DFT results

GaN (gallium(III) nitride), Sc incorporated on the Ga sublattice complexed with a Ga-site vacancy, total magnetic moment 2 μB for q = +1 and 3 μB for q = 0 / HSE (remark: may be a broken-symmetry spin state; the spin is unsure; the pair isn't bound at some charges; such barriers missed their lab check, and real ones can be far lower) / classical barrier for hole capture at charge state 0 (configuration-coordinate diagram): 0.00 eV / hole capture barrier from Marcus theory (initial charge state 0): 0.01 eV
beta-Si3N4 (P63/m), interstitial N, net spin 1 μB at charge 0 and 0 μB at charge -1, in a metastable form at charge 0 / DD-r²SCAN (remark: such barriers missed their lab check, and real ones can be far lower) / height of the crossing point above the initial-state minimum in the configuration coordinate diagram, electron capture at q = 0: 2.34 eV / Eb (Marcus), electron capture, q = 0: 1.24 eV / hole capture barrier from Marcus theory (initial charge state -1): 0.10 eV
monoclinic hafnium dioxide (P2₁/c, #14), Mo incorporated on the Hf sublattice, total magnetic moment 2 μB for q = 0 and 3 μB for q = -1 / HISS (remark: such barriers missed their lab check, and real ones can be far lower) / height of the crossing point above the initial-state minimum in the configuration coordinate diagram, electron capture at q = 0: 0.07 eV / Eb (Marcus), electron capture, q = 0: 0.09 eV
4H-carborundum, Cd incorporated on the Si sublattice, at a hexagonal (h) Si lattice site, total spin moment 2 μB in the 0 charge state and 1 μB in the -1 charge state / HISS (remark: from an extrapolated curve; such barriers missed their lab check, and real ones can be far lower) / height of the crossing point above the initial-state minimum in the configuration coordinate diagram, electron capture at q = 0: 2.34 eV / classical barrier for hole capture at charge state -1 (configuration-coordinate diagram): 0.58 eV